When the reaction C (second layer) + Si (top layer) → C (top layer) + Si (second layer) (direct exchange between the top two layers; the two bonded atoms swap places directly, with no adatom or vacancy to help) on Cl-covered Si(001)-2×1 (2.36 nm² cell) is calculated with RPBE//r²SCAN+rVV10 (remark: not checked against measurements), the reaction energy (ΔE_rxn) is 1.21 eV.
When the reaction CH3N(C)CH2CH2N(CH)CH3* → CH3N(C)CH2CH2N(C)CH3* + H* on Al/Co-terminated CoAl(110) is calculated with RPBE//rev-vdW-DF2 (remark: not checked against measurements), the reaction energy E_rxn, non-interacting separate adsorbates is -0.97 eV.